compound, space group, method, arithmetic mean of the Voigt and Reuss shear moduli [GPa], Young's modulus (Voigt–Reuss–Hill average) [GPa], second-order elastic constant C11 [GPa], second-order elastic constant C12 [GPa], second-order elastic constant C13 [GPa], second-order elastic constant C33 [GPa]
BeHg₂ZnS₄, "P3m1, #156", PET-OMAD-S (machine-learned potential), 23.56, 63.20, 85.09, 47.60, 49.58, 153.4